Computed values

compound	space group	theory	result
ZrTi5N6	C2/m	PBE	atomic volume 10.1 Å³/atom
Sn2CGe	Pmm2	PBEsol	lattice constant a 3.248 Å; b-axis length 4.308 Å; cell length c 6.055 Å; theoretical density 6.312 g/cm^3; average nearest-neighbor distance 2.231 Å; shortest bond length from C to its first coordination sphere 1.978 Å